Calculated properties

r2SCAN predicts that Rh2 Sc1 Ti1 in P4/mmm has an avg. Im ε$_{inter}$ for λ from 800 to 2500 nm of 26. r2SCAN gives Ru1 V2 in C2/m an avg. Im ε$_{inter}$ for λ from 800 to 2500 nm of 49. r²SCAN+rVV10 gives Y5Ge2Bi2 in Cmce an avg. Im ε$_{inter}$ for λ from 800 to 2500 nm of 17. r2SCAN gives LaY2ScIn4 in R-3m an avg. Im ε$_{inter}$ for λ from 800 to 2500 nm of 35. r2SCAN gives Ni1 Rh4 W3 in I4/mmm an avg. Im ε$_{inter}$ for λ from 800 to 2500 nm of 54. r2SCAN predicts that RuIr5B4 in C2/m has an avg. Im ε$_{inter}$ for λ from 800 to 2500 nm of 22. r2SCAN predicts that HfCrMn in Imma has an avg. Im ε$_{inter}$ for λ from 800 to 2500 nm of 38. r2SCAN gives Ge3 Pd2 Sc2 in Cmcm an avg. Im ε$_{inter}$ for λ from 800 to 2500 nm of 25. r²SCAN+rVV10 predicts that La3 S2 Te1 in P-3m1 has an avg. Im ε$_{inter}$ for λ from 800 to 2500 nm of 19. r2SCAN gives Al3 Au1 Ge2 Y3 in P-62m an avg. Im ε$_{inter}$ for λ from 800 to 2500 nm of 29. r2SCAN predicts that Hf1 La1 Rh1 in P4/nmm has an avg. Im ε$_{inter}$ for λ from 800 to 2500 nm of 19. r2SCAN gives Ca1 Ge1 in Cmcm an avg. Im ε$_{inter}$ for λ from 800 to 2500 nm of 6.1. r2SCAN gives Pd12Ga3Al in P4/mmm an avg. Im ε$_{inter}$ for λ from 800 to 2500 nm of 27. r2SCAN predicts that B3 Mo1 V1 in Cmcm has an avg. Im ε$_{inter}$ for λ from 800 to 2500 nm of 54. r2SCAN gives Ge2 In3 Ru1 Y3 in P-62m an avg. Im ε$_{inter}$ for λ from 800 to 2500 nm of 17. r2SCAN gives Cr1 Mn2 Rh1 in P4/mmm an avg. Im ε$_{inter}$ for λ from 800 to 2500 nm of 31.